Zn2ScAl3O8 (R-3m), on the lattice of Zn2ScGa3O8 by DFT-PBEsol => theoretical band gap 3.20 eV
InAsS (P21/m, no. 11), +2.4% uniaxial strain along [100], other dimensions held by DFT (LDA) (remark: without LO-TO splitting) => highest-frequency Γ mode without LO–TO splitting 286 1/cm
AgHg2AlTe4 (I-42m, no. 121) by DFT-HSE06 => theoretical band gap 0.91 eV
InAlPAs (Pmc21) by DFT-PBEsol => cell volume per atom 24.0 A^3/atom
SnGeSeTe (R3m, no. 160), at 1 GPa by DFT-PBEsol (remark: without LO-TO splitting) => highest-frequency Γ mode without LO–TO splitting 165 1/cm
Pb7S5SeTe (R3m, no. 160) by DFT-PBEsol => lowest optical phonon frequency at Γ (imaginary shown as negative) 24.85 1/cm
CaPt2BP (I4mm, no. 107) by optB86b-vdW => theoretical band gap 0.00 eV
9R-zinc sulfide by DSH => theoretical band gap 3.94 eV [experiment: ZnS (zinc blende, F-43m): band gap 3.7 eV]